Simulation summary

## C12H8O4S4 (space group C2221)
r2SCAN+D3(BJ) results
remark: doubtful
orientationally averaged effective hole mass (harmonic average): 8.991 m₀

## intermetallic Ti7Sn (space group I4/mmm), in the unit cell of V7Sn
HSE06 hybrid DFT results
elastic modulus C33: 337.4 GPa
elastic modulus C44: 95.50 GPa
νH: 0.384
longitudinal wave speed cL in a polycrystal: 6.749 km/s
transverse elastic wave velocity in the polycrystal: 2.929 km/s
θD^el: 408.7 K

## zirconium platinum germanide ZrPtGe2 (space group P4/nmm), P = 2 GPa
MACE-MPA-0 (machine-learned potential) results
volume per atom: 17 Å^3/atom

## nickel molybdenum fluoride NiMoF6 (space group R-3)
WC results
magnetic moment per atom: 0.0 μ_B/atom

## intermetallic Ag4Mg5Al (space group P4/mmm)
r2SCAN meta-GGA results
volume per atom: 18 Å^3/atom

## intermetallic Mg2Y3In (space group P-3m1)
MS2 results
near-Fermi-level density of states (DOS, window half-width ≈ 0.2 eV): 0.796 states/eV per atom

## magnesium zinc oxide MgZnO2 (space group C2/m), +1.5% biaxial strain parallel to (001)
PET-MAD-S 1.6 (machine-learned potential) results
strain energy per atom: 4.574 meV/atom
average in-plane stress (tensile positive): 5.033 GPa

## elemental chlorine (Cl) (space group Cmce)
QSGW results
calculated band gap: 7.4 eV

## nickel germanide Ni3Ge4 (space group R-3m)
r2SCAN meta-GGA results
heat of formation: -0.2 eV per atom

## intermetallic LiZrRhPb (space group F-43m)
LDA (VWN) results
electron effective mass m*: 2.77 m₀

## BaIn2 (space group P6/mmm)
DFT (PBEsol) results
volume per atom: 32 Å^3/atom

## barium lead gold arsenide BaPbAu2As2 (space group P-3m1)
HSE06 hybrid DFT results
near-Fermi-level density of states (DOS, window half-width ≈ 0.2 eV): 0.105 states/eV per atom

## magnesium hafnium lead oxide MgHfPb2O6 (space group F-43m)
MACE-MPA-0 (machine-learned potential) results
volume per atom: 14 Å^3/atom

## CrPt3Se8 (space group C2/m)
r2SCAN+rVV10 results
near-Fermi-level density of states (DOS, window half-width ≈ 0.4 eV): 0.223 states/eV per atom
spin polarisation in the vicinity of the Fermi level: 9.33 %
maximum site-projected spin moment: 3.018 Bohr magnetons

## GaCoF6 (space group R-3), +1.5% uniaxial strain along [0001], other dimensions held
CHGNet 0.3.0 (machine-learned potential) results
strain energy per atom: 0.586 meV/atom
σ (uniaxial, tension positive): 0.988 GPa

## LiScBi2O6 (space group R3)
DFT (PBEsol) results
heat of formation: -1.9 eV per atom